Compound & Symmetry & Case & Functional & Result \\
\hline
HfTi2O & Cmmm & (100)-oriented surface, 11.4 Å film & SCAN+rVV10 & density of states within about 0.2 eV of the Fermi energy 0.790 states/eV per atom \\
Nb5Mn & P4/mmm & (110) surface, 9.0 Å film & DFT-r2SCAN & mean NN distance 2.635 Å; geometric slab thickness excluding atomic radii 6.851 Å; minimum interatomic distance 2.434 Å \\